Computed values

PET-MAD-S 1.6 (machine-learned potential) run on RaAs2O6 (P-31m), (10-11) surface, 3.5 Å film finished: surface formation energy = 0.42 J/m^2